First-principles data

1. orthorhombic ZrTiZnN in Cmcm, No. 63, neutral V_Zn: r2SCAN with the RPA's correction formation energy of a neutral Zn vacancy including the random phase approximation correction 2.16 eV